Calculated properties

With r²SCAN, we obtain for monoclinic AuPdSr₂ (P2₁/m) a net magnetization of 0.00 μB/atom.
Calculations on palmierite-type strontium orthovanadate with r²SCAN yield an electron self-trapping energy of 0.85 eV, an energy of the self-trapped electron level below the conduction band edge of 2.00 eV and an energy level below the CBM of an electron self-trapped on V of 2.00 eV.
Calculations on BiScGeTe4 (R3m) with r2SCAN+rVV10 yield a net magnetization of 0.00 μB/atom.
Calculations on HgAl2S4 (Fd-3m) with r²SCAN yield a D_calc of 4.63 g/cm^3, a ΔE vs. competing phases of 19 meV/atom and a cohesion energy of 3.75 eV atom⁻¹. In the lab, it shows a density of 4.68 g/cm³ (spinel, metastable high-pressure phase, X-ray density).